Calculated properties

When an In atom (neighbours O at 2.07, 2.13, 2.15, 2.21, 2.27 and 2.43 Å; nearest metal Ga at 2.94 Å; 4.46 Å from the defect) at an O vacancy with one H 3.4 Å away (charge 0; as H on metal; the missing O was bonded to 2 In and 1 Ga; the metals nearest to the vacant site are In at 2.0 Å, In at 2.1 Å, In at 3.4 Å, In at 3.5 Å and In at 3.7 Å) in a-InGaO (In:Ga = 3:1) is calculated with HSE06 on r2SCAN geometries (remark: not checked against measurements; a learned potential made the glass; this method's Ga and In couplings were 30 to 70% too small in two measured radicals; the isotropic part lacks core polarization; this form is never the stable one in HSE06), the a_iso(¹¹⁵In) is 39.9 MHz, the A_min(¹¹⁵In) (hyperfine principal value of smallest magnitude) is 38.2 MHz, the A_mid(¹¹⁵In) (hyperfine principal value of intermediate magnitude) is 38.7 MHz and the A_max(¹¹⁵In) (hyperfine principal value of largest magnitude) is 42.7 MHz.
When an In atom (neighbours O at 2.10, 2.10, 2.12 and 2.13 Å; nearest metal Zn at 2.77 Å; 2.32 Å from the defect) with the most spin in its sphere at an O vacancy holding one H (charge 0; as H on metal; the missing O was bonded to 2 In and 1 Zn; nearest metals Zn at 1.8 Å, In at 2.2 Å, In at 2.3 Å, Zn at 2.9 Å and Ga at 3.5 Å) in amorphous In-Ga-Zn oxide (In:Ga:Zn = 2:1:2) is calculated with HSE06 on r2SCAN geometries (remark: not checked against measurements; a learned potential made the glass; it may ionize in a larger cell; this method's Ga and In couplings were 30 to 70% too small in two measured radicals; the isotropic part lacks core polarization; this form is never the stable one in HSE06), the a_iso(¹¹⁵In) is 2523 MHz, the A_min(¹¹⁵In) (hyperfine principal value of smallest magnitude) is 2447 MHz, the A_mid(¹¹⁵In) (hyperfine principal value of intermediate magnitude) is 2453 MHz and the A_max(¹¹⁵In) (hyperfine principal value of largest magnitude) is 2668 MHz.
When an In atom (neighbours O at 2.10, 2.15, 2.16, 2.20, 2.25 and 2.32 Å; nearest metal In at 3.14 Å; 4.61 Å from the defect) at an O vacancy holding one H (charge 0; as H on metal; the missing O was bonded to 1 In and 3 Zn; nearest metals Zn at 2.0 Å, Zn at 2.0 Å, In at 2.2 Å, Zn at 2.8 Å and In at 3.0 Å) in non-crystalline In–Ga–Zn oxide with [In]:[Ga]:[Zn] = 3:1:1 is calculated with r2SCAN (remark: not checked against measurements; a learned potential made the glass; it may ionize in a larger cell; this method's Ga and In couplings were 30 to 70% too small in two measured radicals; the isotropic part lacks core polarization; this form is never the stable one in HSE06), the a_iso(¹¹⁵In) is 95.0 MHz, the A_min(¹¹⁵In) (hyperfine principal value of smallest magnitude) is 91.0 MHz, the A_mid(¹¹⁵In) (hyperfine principal value of intermediate magnitude) is 91.0 MHz and the A_max(¹¹⁵In) (hyperfine principal value of largest magnitude) is 103 MHz.
When an In atom (neighbours O at 2.03, 2.03, 2.13, 2.27 and 2.35 Å; nearest metal Zn at 3.08 Å; 3.29 Å from the defect) at an O vacancy holding one H (charge 0; as H on metal; the missing O was bonded to 2 In and 1 Ga; nearest metals Ga at 2.0 Å, In at 2.3 Å, In at 2.9 Å, Ga at 3.0 Å and In at 3.5 Å) in amorphous InGaZnO4 with a low mass density of 5.24 g cm⁻³ is calculated with r2SCAN (remark: not checked against measurements; a learned potential made the glass; it may ionize in a larger cell; this method's Ga and In couplings were 30 to 70% too small in two measured radicals; the isotropic part lacks core polarization; this form is never the stable one in HSE06), the a_iso(¹¹⁵In) is 369 MHz, the A_min(¹¹⁵In) (hyperfine principal value of smallest magnitude) is 363 MHz, the A_mid(¹¹⁵In) (hyperfine principal value of intermediate magnitude) is 365 MHz and the A_max(¹¹⁵In) (hyperfine principal value of largest magnitude) is 379 MHz.